DFT results

GAM run on Cs2SnI3Br (I4mm, tetragonal) finished: me* = 0.18 m₀
r2SCAN meta-GGA run on Cs2La2ZnCdTe6 (Amm2) finished: me* = 0.39 m₀
r2SCAN+D3(BJ) run on FrKBrCl (P2/m, monoclinic) finished: me* = 0.38 m₀
DFT-LDA run on K2PbHgCl6 (R3) finished: me* = 0.47 m₀
HISS run on BaCaLi2P2 (P-3m1) finished: me* = 0.47 m₀
DFT-LDA run on ScCu2YO4 (P-3m1) finished: me* = 0.85 m₀
AM05 run on Fr2KScBr2Cl4 (I4/mmm, tetragonal) (remark: doubtful) finished: me* = 2.60 m₀
BLYP run on ScGeNO2 (Imma, orthorhombic) finished: me* = 0.98 m₀
HSE06+D3(BJ) run on GeBiSe3 (P-31m) finished: me* = 0.13 m₀
HISS run on PbHg4Se4Te (I-4m2, tetragonal) finished: me* = 0.13 m₀
TASK run on MgAl4As4Se (R3m, rhombohedral) finished: me* = 0.34 m₀
r2SCAN+D3(BJ) run on HfPtS3Te (P3m1, trigonal) finished: me* = 0.64 m₀
HISS run on LaPtBiO6 (P312, trigonal) finished: me* = 0.80 m₀
DFT-LDA run on TlAlPAs (R3m, rhombohedral) (remark: doubtful: the gap is so narrow that the bands may be inverted) finished: me* = 0.03 m₀
DFT-LDA run on K3LuTa2O8 (P-3m1, trigonal) finished: me* = 0.52 m₀
r2SCAN meta-GGA run on InMnGaF6 (P312, trigonal) finished: me* = 0.51 m₀
HLE17 run on Cd3Hg2S2Te3 (Imm2, orthorhombic) finished: me* = 0.09 m₀
LMBJ run on BeSnPAs (I212121, orthorhombic) finished: me* = 0.35 m₀
DFT-LDA run on Ba2Sr2Ti2Se5S3 (P1) finished: me* = 1.67 m₀
DFT (PBEsol) run on Na3LaAc2Te6 (C2/m, monoclinic) (remark: doubtful) finished: me* = 0.44 m₀
DFT-LDA run on Bi3SbO2Te4 (Cm, monoclinic) finished: me* = 0.18 m₀
LAK run on MgHfO3 (Cmcm) finished: me* = 0.82 m₀
v2-sregTM run on CdPb3Se3Te (R3m) finished: me* = 0.45 m₀
TM run on Ca2SnGeAs4 (I-4, tetragonal) (remark: doubtful: it relaxed to a cell whose proportions differ from the given one's by over 8%) finished: me* = 1.82 m₀